InGaZnO$_{4}$ in a low-density amorphous state at 5.53 g/cm³, O atom (bonded to 2 In, 1 Ga and 1 Zn; to 2 In and 1 Ga without the defect; 3.43 Å from the defect) at an O vacancy with one H 4.3 Å away (charge +1; as H on metal; the missing O was bonded to 3 Ga and 1 Zn; the metals nearest to the vacant site are Ga at 2.1 Å, Zn at 2.2 Å, Ga at 2.4 Å, Ga at 2.5 Å and Ga at 3.1 Å) / r²SCAN (remark: such values missed their lab check; a learned potential made the glass; the structure isn't a minimum in HSE06) / quadrupole coupling C_Q of ¹⁷O 3.31 MHz / field-gradient asymmetry η 0.22
elementary step SiH$_{3}$CH$_{3}$* → CH$_{3}$* + SiH$_{3}$* over the Si termination of NbSi$_{2}$(10-12) in the presence of preadsorbed niobium (16.9 atoms/nm²), slab area 1.53 × 10⁻¹⁴ cm² per cell / rev-vdW-DF2 (remark: this method missed its lab check on clean surfaces' barriers; the surface itself rearranges; the layer rearranges into a lower form than its reference; the layer is metastable; only an estimate, as no saddle converged) / energy of the transition state relative to the gas-phase reactant -1.81 eV
YF$_{3}$(010), reaction Y(CO)* + 3 F* → Y vacancy + YF3(CO)(g) at a top Y atom (originally bonded to 8 F), periodic surface cell, 1.66 nm² in area / ωB97M-V//r2SCAN+rVV10 (remark: not checked against measurements) / desorption energy of the etch product 6.58 eV
amorphous HfO$_{2}$ bearing 6.7 fluorine atoms per square nanometer, C atom (bonded to H and 2 C) of intact adsorbed acetylacetone (enol), at a coverage of 0.84/nm² / HSE06 ΔSCF on r2SCAN+rVV10 geometries (remark: its lab check passed, but had no case like this; one small patch, and a learned potential made the glass; the surface is metastable, as it has a lower form) / core-level C 1s binding energy (from the vacuum level of the adsorbate-free surface, calibrated to one measured line) 291.05 eV
MgZn$_{7}$Se$_{8}$ [F-43m], Pd on the Mg site, chemically ordered alloy / r²SCAN (remark: this charge state isn't settled) / distance from the Pd atom to its nearest neighbour, Se (charge +1) 2.50 Å / displacement of the Pd atom from the lattice site (charge +1) 0.04 Å
amorphous In-Ga-Zn oxide (In:Ga:Zn = 2:3:1), O atom (neighbours Ga at 1.76 Å (which has 3 O), In at 2.06 Å (6 O), Zn at 2.17 Å (5 O); 3.11 Å from the defect) at an O vacancy (charge +2; the missing O was bonded to 2 In and 2 Ga; nearest metals Ga at 2.4 Å, In at 2.5 Å, Ga at 2.6 Å, In at 2.9 Å and In at 3.6 Å), 1 eV broadening, energy scale calibrated to ZnO's measured peak / r2SCAN with a full core hole (remark: such values missed their lab check; a learned potential made the glass) / peak energy of the O K-edge absorption (5th of 5 peaks) 545.5 eV
AlH2(hfac) adsorbed on Al/Cu-terminated η2-CuAl(001) (axes b < c < a), hfac: hexafluoroacetylacetonate / rev-vdW-DF2 / shortest bond from adsorbate Al to surface Cu 2.71 Å / shortest bond from adsorbate Al to surface Al 2.84 Å / shortest bond from adsorbate H to surface Al 1.67 Å / shortest bond from adsorbate O to surface Al 1.84 Å / shortest bond from adsorbate C to surface Al 2.21 Å / longest Al-H bond length within the adsorbate 1.92 Å
atomic B on the Al-terminated γ-TiAl(110) surface, indices of the four-atom cell, 1.5 B atoms/nm², most stable site / rev-vdW-DF2 / vibrational frequency of B in the fixed host (lowest of three modes) 388 cm⁻¹ / vibrational frequency of B in the fixed host (middle of three modes) 470 cm⁻¹ / vibrational frequency of B in the fixed host (highest of three modes) 580 cm⁻¹